Computed values

tetragonal HgIn2Se4 (I-4) was studied in the Wannier-Mott model (on r2SCAN's masses and permittivity), where its effective Bohr radius of the Mott-Wannier exciton equals 47.8 Å and its excitonic binding energy E_B from the Mott–Wannier model equals 0.020 eV. Within the Wannier-Mott model (on r2SCAN's masses and permittivity), tetragonal Li2HgSnTe4 (I-4) is found to have an effective Bohr radius of the Mott-Wannier exciton of 25.6 Å and an excitonic binding energy E_B from the Mott–Wannier model of 0.039 eV.